An interstitial Ru atom (Ruᵢ) in silicon (charge state -1, S = 1/2, approximately D2d symmetry) was studied in HSE06, where its total spin population on the Ru atoms equals 0.69 electrons and its total spin population on the Si atoms equals 0.31 electrons.